a-SiO2 with a surface OH coverage of 4.1 per nm², reaction O-H* + Mo(C6H6)2 → O-Mo(C6H6)(C6H6·H)*, A = 1.45 nm², P = 10 Pa / transition-state theory on r2SCAN+rVV10 (remark: this method missed its lab check on sticking probabilities; a lower path may exist; one patch of a glass that a learned potential made; the slab has a lower form) / activation energy for reaction out of the adsorbed state from the Arrhenius equation at 250 °C 0.93 eV / base-10 logarithm of the Arrhenius A factor for reaction from the adsorbed precursor state in s⁻¹ at 250 °C 12.3 / log10 of the forward rate constant from the adsorbed state (s⁻¹) at 250 °C 3.3 / log10(k_−1/s⁻¹) for the reverse step at 250 °C 5.0